Task: estimate the r²SCAN result for an O atom (bonded to 1 In and 2 Ga; 3.43 Å from the defect) at interstitial H (charge -1; as a hydroxyl; nearest metals Ga at 2.6 Å, In at 2.6 Å, In at 2.6 Å, Ga at 3.1 Å and In at 3.2 Å) in a-In-Ga-O (cation ratio In:Ga = 1:1) (remark: not checked against measurements; a learned potential made the glass; it may ionize in a larger cell; metals trap two of the electrons, and in HSE06 such forms are almost never as stable as charge +1; includes a lasting rearrangement of the glass; without the cell's charged background, about 0.2 eV higher per unit of positive charge; with the core hole its sign may differ).
Answer: initial-state contribution to the O 1s binding energy shift from the average over O atoms in the defect-free film 0.33 eV and initial-state O 1s core-level binding energy shift relative to the same atom in the defect-free structure 0.17 eV

Task: estimate the r²SCAN result for an O atom (bonded to 3 Zn; 3.58 Å from the defect) at interstitial H (charge +1; as a hydroxyl; nearest metals Zn at 2.3 Å, Zn at 2.4 Å, Zn at 2.5 Å, Ga at 2.8 Å and Zn at 2.8 Å) in non-crystalline In–Ga–Zn oxide with [In]:[Ga]:[Zn] = 1:3:6 (remark: not checked against measurements; a learned potential made the glass; without the cell's charged background, about 0.2 eV higher per unit of positive charge; with the core hole its sign may differ).
Answer: initial-state contribution to the O 1s binding energy shift from the average over O atoms in the defect-free film -0.52 eV and initial-state O 1s core-level binding energy shift relative to the same atom in the defect-free structure 0.13 eV

Task: estimate the r²SCAN result for an O atom (bonded to 2 In and 1 Zn; 1.77 Å from the defect) at interstitial H (charge +1; as a hydroxyl; nearest metals Zn at 2.3 Å, In at 2.4 Å, In at 2.4 Å, In at 2.6 Å and In at 3.7 Å) in a-In-Zn-O (cation ratio In:Zn = 5:1) (remark: not checked against measurements; a learned potential made the glass; without the cell's charged background, about 0.2 eV higher per unit of positive charge; with the core hole its sign may differ).
Answer: initial-state contribution to the O 1s binding energy shift from the average over O atoms in the defect-free film -0.17 eV and initial-state O 1s core-level binding energy shift relative to the same atom in the defect-free structure 0.30 eV

Q: What does r²SCAN give for an O atom (bonded to 2 In and 2 Ga; to 1 In and 2 Ga without the defect; 3.36 Å from the defect) at interstitial H (charge +1; as a hydroxyl; nearest metals Ga at 2.5 Å, In at 2.6 Å, Ga at 2.7 Å, Ga at 2.8 Å and In at 3.2 Å) in a-In-Ga-O (cation ratio In:Ga = 1:2) (remark: not checked against measurements; a learned potential made the glass; without the cell's charged background, about 0.2 eV higher per unit of positive charge; with the core hole its sign may differ)?
A: The initial-state contribution to the O 1s binding energy shift from the average over O atoms in the defect-free film is 0.38 eV and the initial-state O 1s core-level binding energy shift relative to the same atom in the defect-free structure is 0.17 eV.

Q: What does r²SCAN give for an O atom (bonded to 2 Ga and 1 Zn; 3.67 Å from the defect) at an O vacancy with two H 3.4 and 5.8 Å away (charge +2; as one H on metal and a hydroxyl; the missing O was bonded to 2 Ga and 1 Zn; the metals nearest to the vacant site are Ga at 1.7 Å, Ga at 2.0 Å, Zn at 2.2 Å, Ga at 3.3 Å and Zn at 3.4 Å) in amorphous Ga-Zn oxide (Ga:Zn = 2:1) (remark: not checked against measurements; a learned potential made the glass; includes a lasting rearrangement of the glass; without the cell's charged background, about 0.2 eV higher per unit of positive charge; with the core hole its sign may differ)?
A: The initial-state contribution to the O 1s binding energy shift from the average over O atoms in the defect-free film is 0.14 eV and the initial-state O 1s core-level binding energy shift relative to the same atom in the defect-free structure is 0.06 eV.

Task: estimate the r²SCAN result for an O atom (neighbours Ga at 1.93 Å (which has 5 O), In at 2.12 Å (6 O), In at 2.23 Å (6 O), In at 2.26 Å (6 O)) in amorphous In-Ga oxide (In:Ga = 2:1) (defect-free, quenched sample 3) (remark: not checked against measurements; a learned potential made the glass).
Answer: initial-state contribution to the O 1s binding energy shift from the average over O atoms in the defect-free film -0.02 eV

Q: What does r²SCAN give for an O atom (bonded to 1 In and 2 Ga; 3.93 Å from the defect) at interstitial H (charge -1; as a hydroxyl; nearest metals Ga at 2.4 Å, Ga at 2.5 Å, In at 2.6 Å, Ga at 3.0 Å and Ga at 3.1 Å) in a-In-Ga-O (cation ratio In:Ga = 1:5) (remark: not checked against measurements; a learned potential made the glass; metals trap two of the electrons, and in HSE06 such forms are almost never as stable as charge +1; without the cell's charged background, about 0.2 eV higher per unit of positive charge; with the core hole its sign may differ)?
A: The initial-state contribution to the O 1s binding energy shift from the average over O atoms in the defect-free film is -0.04 eV and the initial-state O 1s core-level binding energy shift relative to the same atom in the defect-free structure is 0.00 eV.

Q: What does r²SCAN give for an O atom (bonded to 2 In and 2 Zn; 2.91 Å from the defect) at an O vacancy holding one H (charge +1; as H on metal; the missing O was bonded to 1 In and 3 Zn; nearest metals Zn at 1.9 Å, Zn at 2.0 Å, In at 2.3 Å, Zn at 2.6 Å and Zn at 3.4 Å) in a-In-Zn-O (cation ratio In:Zn = 1:2) (remark: not checked against measurements; a learned potential made the glass; without the cell's charged background, about 0.2 eV higher per unit of positive charge; with the core hole its sign may differ)?
A: The initial-state contribution to the O 1s binding energy shift from the average over O atoms in the defect-free film is 0.35 eV and the initial-state O 1s core-level binding energy shift relative to the same atom in the defect-free structure is 0.13 eV.

Task: estimate the r²SCAN result for an O atom (bonded to 2 In and 2 Ga; 3.96 Å from the defect) at an O vacancy holding two H (charge 0; as two H on metals; the missing O was bonded to 3 In and 1 Ga; nearest metals Ga at 2.1 Å, In at 2.2 Å, In at 2.2 Å, In at 2.3 Å and In at 3.6 Å) in a-In-Ga-O (cation ratio In:Ga = 3:1) (remark: not checked against measurements; a learned potential made the glass; with the core hole its sign may differ).
Answer: initial-state contribution to the O 1s binding energy shift from the average over O atoms in the defect-free film -0.23 eV and initial-state O 1s core-level binding energy shift relative to the same atom in the defect-free structure 0.15 eV

Q: What does r²SCAN give for an O atom (bonded to 3 Ga; 2.69 Å from the defect) at an O vacancy holding two H (charge +2; as one H on metal and a hydroxyl; the missing O was bonded to 2 Ga and 1 Zn; nearest metals Ga at 1.8 Å, Ga at 2.1 Å, Zn at 2.5 Å, Ga at 2.9 Å and Ga at 3.1 Å) in amorphous Ga-Zn oxide (Ga:Zn = 5:1) (remark: not checked against measurements; a learned potential made the glass; without the cell's charged background, about 0.2 eV higher per unit of positive charge; with the core hole its sign may differ)?
A: The initial-state contribution to the O 1s binding energy shift from the average over O atoms in the defect-free film is 0.67 eV and the initial-state O 1s core-level binding energy shift relative to the same atom in the defect-free structure is 0.35 eV.

Task: estimate the r²SCAN result for an O atom (bonded to 1 In, 1 Ga and 2 Zn; 2.84 Å from the defect) at an O vacancy with one H 2.6 Å away (charge -1; as H on metal; the missing O was bonded to 2 In and 1 Zn; the metals nearest to the vacant site are In at 1.5 Å, In at 1.9 Å, Zn at 3.3 Å, Zn at 3.4 Å and Zn at 3.5 Å) in low-density amorphous InGaZnO4 (5.53 g/cm³) (remark: not checked against measurements; a learned potential made the glass; the structure isn't a minimum in HSE06; metals trap two of the electrons, and in HSE06 such forms are almost never as stable as charge +1; without the cell's charged background, about 0.2 eV higher per unit of positive charge; with the core hole its sign may differ).
Answer: initial-state contribution to the O 1s binding energy shift from the average over O atoms in the defect-free film 0.48 eV and initial-state O 1s core-level binding energy shift relative to the same atom in the defect-free structure 0.40 eV

Task: estimate the r²SCAN result for an O atom (neighbours In at 2.13 Å (which has 6 O), In at 2.16 Å (6 O), In at 2.28 Å (6 O), In at 2.30 Å (6 O)) in non-crystalline In–Ga–Zn oxide with [In]:[Ga]:[Zn] = 10:1:1 (defect-free, quenched sample 6) (remark: not checked against measurements; a learned potential made the glass).
Answer: initial-state contribution to the O 1s binding energy shift from the average over O atoms in the defect-free film -0.21 eV